formula, symmetry, case, functional, remark, result
AgAlGeO4, No. 82, +2.4% isotropic strain within the (001) plane, GGA-PBEsol, -, strain-induced change in total energy 3.772 meV/atom; mean biaxial stress (tension positive) 1.812 GPa
Cd2Hg2ZnSe3S2, No. 8, -1% isotropic strain within the (100) plane, GGA-PBEsol, -, strain-induced change in total energy 1.368 meV/atom; mean biaxial stress (tension positive) -0.788 GPa
IGZO, No. 160, -1.5% isotropic strain within the (11-20) plane, PET-OMat-S (machine-learned potential), -, strain-induced change in total energy 3.854 meV/atom; mean biaxial stress (tension positive) -3.335 GPa
Rh2Pt4In7Sn intermetallic, No. 6, "ε_[100] = +1.6%, uniaxial", PET-MAD-S 1.6 (machine-learned potential), -, "strain-induced change in total energy 0.964 meV/atom; σ (uniaxial, tension positive) 0.895 GPa"
silver nickel vanadium sulfide AgNi2VS4, No. 111, "ε_biax = +2% in the (001) plane, all other strains zero", MACE-MPA-0 (machine-learned potential), -, strain-induced change in total energy 4.435 meV/atom; mean biaxial stress (tension positive) 1.663 GPa
Ga7AlSe5S3, P3m1, +2.25% biaxial strain in the (0001) plane, r2SCAN+D3(BJ), -, strain-induced change in total energy 9.050 meV/atom; mean biaxial stress (tension positive) 2.763 GPa
barium tetragermanate, No. 150, -1.6% isotropic strain within the (11-20) plane, GGA-PBEsol, doubtful: the cell isn't fully relaxed, strain-induced change in total energy 3.424 meV/atom; mean biaxial stress (tension positive) -2.490 GPa
SbGaO2Se, No. 99, -1.5% isotropic strain within the (001) plane, MS2, -, strain-induced change in total energy 5.579 meV/atom; mean biaxial stress (tension positive) -3.500 GPa
Mn2Al intermetallic, No. 139, +1% isotropic strain within the (110) plane, MACE-MPA-0 (machine-learned potential), -, strain-induced change in total energy 2.130 meV/atom; mean biaxial stress (tension positive) 2.822 GPa
CsPdO6Br, No. 149, +0.75% isotropic strain within the (11-20) plane, PET-OMat-S (machine-learned potential), -, strain-induced change in total energy 0.580 meV/atom; mean biaxial stress (tension positive) 0.710 GPa
FePSe, No. 14, "ε_[001] = +1.5%, uniaxial", r²SCAN, -, "strain-induced change in total energy 3.323 meV/atom; σ (uniaxial, tension positive) 4.987 GPa"
cobalt nickel silicide CoNi3Si8, No. 65, "ε_biax = +2.25% in the (010) plane, all other strains zero", SevenNet-l3i5 (machine-learned potential), -, strain-induced change in total energy 12.66 meV/atom; mean biaxial stress (tension positive) 6.303 GPa
BaSi7P10, No. 1, -0.8% isotropic strain within the (001) plane, PET-OMat-S (machine-learned potential), -, strain-induced change in total energy 1.097 meV/atom; mean biaxial stress (tension positive) -1.067 GPa
Lu4CO3, No. 65, -4.5% isotropic strain within the (001) plane, MACE-MPA-0 (machine-learned potential), -, strain-induced change in total energy 60.74 meV/atom; mean biaxial stress (tension positive) -17.84 GPa
δ-GaSe, P63mc, -2.4% uniaxial strain along [1-100], r2SCAN+D3(BJ), -, "strain-induced change in total energy 4.465 meV/atom; σ (uniaxial, tension positive) -2.407 GPa"
SrCaMg2Zn2Ge4, C222, +1% uniaxial strain along [001], GGA-PBEsol, -, "strain-induced change in total energy 0.275 meV/atom; σ (uniaxial, tension positive) 0.603 GPa"
BaSiP2O8, No. 12, -1.6% isotropic strain within the (001) plane, GGA-PBEsol, -, strain-induced change in total energy 5.810 meV/atom; mean biaxial stress (tension positive) -4.361 GPa
Ba2CuInO3S, No. 129, shear strain of +3% between the [110] and [001] directions, r²SCAN, "doubtful: the cells may differ in a second way, such as a distortion that only some of them made, so their differences needn't come from the stated change", strain-induced change in total energy 2.215 meV/atom
RhSn2 intermetallic, No. 140, +1% isotropic strain within the (001) plane, MACE-MPA-0 (machine-learned potential), -, strain-induced change in total energy 2.887 meV/atom; mean biaxial stress (tension positive) 2.260 GPa
B20 manganese monogermanide, -, +2% isotropic strain within the (111) plane, SevenNet-0 (machine-learned potential), -, strain-induced change in total energy 5.560 meV/atom; mean biaxial stress (tension positive) 3.219 GPa
InSH, Pm, +1% uniaxial strain along [001], r2SCAN+D3(BJ), -, "strain-induced change in total energy 0.338 meV/atom; σ (uniaxial, tension positive) 0.558 GPa"
GaAl5P4As2, No. 8, "ε_biax = +2% in the (001) plane, all other strains zero", GFN1-xTB (tight binding), -, strain-induced change in total energy 8.006 meV/atom; mean biaxial stress (tension positive) 2.803 GPa
TiCu2 intermetallic, No. 63, "ε_[001] = -0.75%, uniaxial", EAM (force field), doubtful: it relaxed to a cell whose proportions differ from the given one's by over 8%, "strain-induced change in total energy 0.273 meV/atom; σ (uniaxial, tension positive) -0.855 GPa"
WIr, Cmmm, +4.5% shear strain between [001] and [100], MACE-MPA-0 (machine-learned potential), -, strain-induced change in total energy 15.79 meV/atom; tangential stress 7.235 GPa